With DFT (r2SCAN), we obtain for an As dangling bond with one As, one Ga and one In back-bond near the Al$_{2}$O$_{3}$/As-terminated In$_{0.5}$Ga$_{0.5}$As(001) interface (1.4 Å into the In0.5Ga0.5As from interface 2, the lower As-terminated (001) face of In0.5Ga0.5As against Al2O3, total charge 0, reaction: among the atoms of As• + HCl, a step that breaks As-H and forms As-H) (remark: one path at one site in one model; a more direct path may be much lower; only H's modes are counted; not checked against measurements) a ZPE(TS) − ZPE(initial state), H isotope of -0.029 eV, a ZPE correction to the forward barrier (D) of -0.020 eV, a ΔE$_{ZPE}$,rev (H) of -0.019 eV, a ZPE correction to the reverse activation energy (D) of -0.013 eV, a zero-point energy contribution to ΔE of reaction, with hydrogen of -0.010 eV and a difference in zero-point energy between products and reactants, with deuterium of -0.007 eV.

With DFT (r2SCAN), we obtain for V_O defect in the interface region of a-HfO$_{2}$ on a-In$_{3}$GaZn$_{2}$O$_{8}$ (2.8 Å into the amorphous In3GaZn2O8 from interface 2, total charge +2, reaction: H in the O vacancy + H on a nearby anion → the vacancy + H2) (remark: one path at one site in one model; the reactants have a lower arrangement; only H's modes are counted, with one too many at the saddle; not checked against measurements) a ZPE(TS) − ZPE(initial state), H isotope of -0.077 eV, a ZPE correction to the forward barrier (D) of -0.055 eV, a ΔE$_{ZPE}$,rev (H) of -0.019 eV, a ZPE correction to the reverse activation energy (D) of -0.014 eV, a zero-point energy contribution to ΔE of reaction, with hydrogen of -0.058 eV and a difference in zero-point energy between products and reactants, with deuterium of -0.041 eV.

Calculations on an N dangling bond (backed by two Si) near the interface of nitrided SiO2 on Si0.75Ge0.25(110) strained to Si (0.3 Å into the amorphous SiO2 from interface 2, total charge +1, reaction: N-H + H in a bond of the channel → bare N + H2) with DFT (r2SCAN) (remark: one path at one site in one model; a route with other bond changes is lower; only H's modes are counted; not checked against measurements) yield a ZPE(TS) − ZPE(initial state), H isotope of -0.114 eV, a ZPE correction to the forward barrier (D) of -0.081 eV, a ΔE$_{ZPE}$,rev (H) of 0.010 eV, a ZPE correction to the reverse activation energy (D) of 0.007 eV, a zero-point energy contribution to ΔE of reaction, with hydrogen of -0.124 eV and a difference in zero-point energy between products and reactants, with deuterium of -0.088 eV.

Calculations on regular network O atom close to the interface of amorphous HfO$_{2}$ on amorphous InGaZnO$_{4}$ (0.8 Å into the amorphous HfO2 from interface 1, total charge +1, reaction: O-H → H on another O, sought towards the channel's middle) with DFT (r2SCAN) (remark: one path at one site in one model; the products have a lower arrangement; only H's modes are counted; not checked against measurements) yield a ZPE(TS) − ZPE(initial state), H isotope of -0.133 eV, a ZPE correction to the forward barrier (D) of -0.094 eV, a ΔE$_{ZPE}$,rev (H) of -0.144 eV, a ZPE correction to the reverse activation energy (D) of -0.102 eV, a zero-point energy contribution to ΔE of reaction, with hydrogen of 0.012 eV and a difference in zero-point energy between products and reactants, with deuterium of 0.008 eV.

Calculations on a regular Si-Si bond near the interface of nitrided SiO2 on Si(001) (1.2 Å into the Si from interface 1, total charge 0, reaction: Si-Si + HCl → Si-Cl + H-Si) with DFT (r2SCAN) (remark: one path at one site in one model; a route with other bond changes is lower; more than one step, with one saddle converged; only H's modes are counted, with one too many at the saddle; not checked against measurements) yield a ZPE(TS) − ZPE(initial state), H isotope of -0.038 eV, a ZPE correction to the forward barrier (D) of -0.027 eV, a ΔE$_{ZPE}$,rev (H) of -0.035 eV, a ZPE correction to the reverse activation energy (D) of -0.025 eV, a zero-point energy contribution to ΔE of reaction, with hydrogen of -0.003 eV and a difference in zero-point energy between products and reactants, with deuterium of -0.002 eV.

Calculations on a threefold-coordinated C atom (Si_3≡C•) near the interface of SiO$_{2}$ on polar 4H-SiC faces (0.8 Å into the 4H-SiC from interface 2, the C face, (000-1), of 4H-SiC against SiO2, total charge 0, reaction: C• + H2 → C-H + H) with DFT (r2SCAN) (remark: one path at one site in one model; only H's modes are counted; the same calculation in HSE06 missed its lab check) yield a ZPE(TS) − ZPE(initial state), H isotope of -0.046 eV, a ZPE correction to the forward barrier (D) of -0.033 eV, a ΔE$_{ZPE}$,rev (H) of -0.036 eV, a ZPE correction to the reverse activation energy (D) of -0.026 eV, a zero-point energy contribution to ΔE of reaction, with hydrogen of -0.010 eV and a difference in zero-point energy between products and reactants, with deuterium of -0.007 eV.

With DFT (r2SCAN), we obtain for regular network O atom close to the interface of amorphous SiO$_{2}$ on amorphous InGaZnO$_{4}$ (0.1 Å into the amorphous SiO2 from interface 2, total charge +1, reaction: O-H → H on another O, sought towards the channel's middle) (remark: one path at one site in one model; only H's modes are counted; not checked against measurements) a ZPE(TS) − ZPE(initial state), H isotope of -0.101 eV, a ZPE correction to the forward barrier (D) of -0.071 eV, a ΔE$_{ZPE}$,rev (H) of -0.135 eV, a ZPE correction to the reverse activation energy (D) of -0.095 eV, a zero-point energy contribution to ΔE of reaction, with hydrogen of 0.034 eV and a difference in zero-point energy between products and reactants, with deuterium of 0.024 eV.

With DFT (r2SCAN), we obtain for a Ge dangling bond back-bonded to three Ge atoms near the GeO$_{2}$/Ge(001) interface (1.5 Å into the Ge from interface 2, total charge +1, reaction: Ge-H → bare Ge + H in a nearby bond) (remark: one path at one site in one model; a carrier stays in the bands, so the reacting atoms have another charge; only H's modes are counted; not checked against measurements) a ZPE(TS) − ZPE(initial state), H isotope of -0.058 eV, a ZPE correction to the forward barrier (D) of -0.041 eV, a ΔE$_{ZPE}$,rev (H) of -0.038 eV, a ZPE correction to the reverse activation energy (D) of -0.027 eV, a zero-point energy contribution to ΔE of reaction, with hydrogen of -0.020 eV and a difference in zero-point energy between products and reactants, with deuterium of -0.014 eV.

Calculations on an O vacancy near the interface of amorphous Al$_{2}$O$_{3}$ on monolayer MoS$_{2}$ (1.5 Å into the amorphous Al2O3 from interface 1, total charge +1, reaction: H in the O vacancy → the vacancy + H on a nearby anion) with r2SCAN+rVV10 (remark: one path at one site in one model; only H's modes are counted; not checked against measurements) yield a ZPE(TS) − ZPE(initial state), H isotope of -0.052 eV, a ZPE correction to the forward barrier (D) of -0.037 eV, a ΔE$_{ZPE}$,rev (H) of -0.142 eV, a ZPE correction to the reverse activation energy (D) of -0.101 eV, a zero-point energy contribution to ΔE of reaction, with hydrogen of 0.090 eV and a difference in zero-point energy between products and reactants, with deuterium of 0.064 eV.

Calculations on a near-interface Ge dangling bond with two Si and one Ge back-bonds at SiO$_{2}$ on strain-relaxed Si$_{0.25}$Ge$_{0.75}$(001) (0.9 Å into the Si0.25Ge0.75 from interface 1, total charge 0, reaction: Ge-H → bare Ge + H in a nearby bond) with DFT (r2SCAN) (remark: one path at one site in one model; the products have a lower arrangement; only H's modes are counted, with one too many at the saddle; the same calculation in HSE06 missed its lab check) yield a ZPE(TS) − ZPE(initial state), H isotope of -0.031 eV, a ZPE correction to the forward barrier (D) of -0.022 eV, a ΔE$_{ZPE}$,rev (H) of -0.037 eV, a ZPE correction to the reverse activation energy (D) of -0.026 eV, a zero-point energy contribution to ΔE of reaction, with hydrogen of 0.006 eV and a difference in zero-point energy between products and reactants, with deuterium of 0.004 eV.

With r2SCAN+rVV10, we obtain for an O-Hf2 dangling bond near the amorphous-HfO$_{2}$/monolayer-WSe$_{2}$ heterointerface (1.2 Å into the amorphous HfO2 from interface 2, total charge 0, reaction: O-H → bare O + H on a nearby anion) (remark: one path at one site in one model; only H's modes are counted; not checked against measurements) a ZPE(TS) − ZPE(initial state), H isotope of -0.140 eV, a ZPE correction to the forward barrier (D) of -0.099 eV, a ΔE$_{ZPE}$,rev (H) of -0.138 eV, a ZPE correction to the reverse activation energy (D) of -0.098 eV, a zero-point energy contribution to ΔE of reaction, with hydrogen of -0.001 eV and a difference in zero-point energy between products and reactants, with deuterium of -0.001 eV.

Calculations on an S vacancy near the interface of amorphous SiO$_{2}$ on monolayer MoS$_{2}$ (1.5 Å into the monolayer MoS2 from interface 1, total charge +1, reaction: H in the S vacancy → the vacancy + H on a nearby anion) with r2SCAN+rVV10 (remark: one path at one site in one model; may include a change elsewhere in the stack; only H's modes are counted; not checked against measurements) yield a ZPE(TS) − ZPE(initial state), H isotope of 0.013 eV, a ZPE correction to the forward barrier (D) of 0.009 eV, a ΔE$_{ZPE}$,rev (H) of -0.119 eV, a ZPE correction to the reverse activation energy (D) of -0.084 eV, a zero-point energy contribution to ΔE of reaction, with hydrogen of 0.132 eV and a difference in zero-point energy between products and reactants, with deuterium of 0.093 eV.

Calculations on V_O defect in the interface region of a-HfO$_{2}$ on a-In$_{2}$O$_{3}$ (2.4 Å into the amorphous In2O3 from interface 1, total charge +2, reaction: H in the O vacancy + H on a nearby anion → the vacancy + H2) with DFT (r2SCAN) (remark: one path at one site in one model; may include a change elsewhere in the stack; the reactants have a lower arrangement; only H's modes are counted, with one too many at the saddle; not checked against measurements) yield a ZPE(TS) − ZPE(initial state), H isotope of -0.042 eV, a ZPE correction to the forward barrier (D) of -0.030 eV, a ΔE$_{ZPE}$,rev (H) of 0.002 eV, a ZPE correction to the reverse activation energy (D) of 0.001 eV, a zero-point energy contribution to ΔE of reaction, with hydrogen of -0.044 eV and a difference in zero-point energy between products and reactants, with deuterium of -0.031 eV.

Calculations on a •Si≡Si_3 centre near the interface of Si(001)/SiO$_{2}$/HfO$_{2}$ (0.4 Å into the Si from interface 1, the upper (001) face of Si against SiO2, total charge +1, reaction: Si-H + H in a bond of the channel → bare Si + H2) with DFT (r2SCAN) (remark: one path at one site in one model; only H's modes are counted; the same calculation in HSE06 missed its lab check) yield a ZPE(TS) − ZPE(initial state), H isotope of -0.061 eV, a ZPE correction to the forward barrier (D) of -0.043 eV, a ΔE$_{ZPE}$,rev (H) of 0.001 eV, a ZPE correction to the reverse activation energy (D) of 0.000 eV, a zero-point energy contribution to ΔE of reaction, with hydrogen of -0.061 eV and a difference in zero-point energy between products and reactants, with deuterium of -0.043 eV.

With DFT (r2SCAN), we obtain for a Si dangling bond with two Ge back bonds and one O back bond near the interface between a HfO$_{2}$/SiO$_{2}$ stack and Si$_{0.75}$Ge$_{0.25}$(001) strained to the Si lattice constant (0.4 Å into the Si0.75Ge0.25 from interface 4, the lower (001) face of Si0.75Ge0.25 against SiO2, total charge 0, reaction: Si-H + NH3 → Si-NH2 + H2) (remark: one path at one site in one model; the products have a lower arrangement; only H's modes are counted; not checked against measurements) a ZPE(TS) − ZPE(initial state), H isotope of -0.188 eV, a ZPE correction to the forward barrier (D) of -0.133 eV, a ΔE$_{ZPE}$,rev (H) of -0.011 eV, a ZPE correction to the reverse activation energy (D) of -0.008 eV, a zero-point energy contribution to ΔE of reaction, with hydrogen of -0.177 eV and a difference in zero-point energy between products and reactants, with deuterium of -0.125 eV.

With DFT (r2SCAN), we obtain for threefold-coordinated Si atom bonded to two Si and one O, close to the HfO$_{2}$/Si(001) interface (0.4 Å into the Si from interface 1, the upper (001) face of Si against HfO2, total charge 0, reaction: Si• + H2O → Si-OH + H) (remark: one path at one site in one model; the released atom ends up bonded, not free; only H's modes are counted, with one too many at the saddle; not checked against measurements) a ZPE(TS) − ZPE(initial state), H isotope of -0.131 eV, a ZPE correction to the forward barrier (D) of -0.093 eV, a ΔE$_{ZPE}$,rev (H) of -0.042 eV, a ZPE correction to the reverse activation energy (D) of -0.030 eV, a zero-point energy contribution to ΔE of reaction, with hydrogen of -0.089 eV and a difference in zero-point energy between products and reactants, with deuterium of -0.063 eV.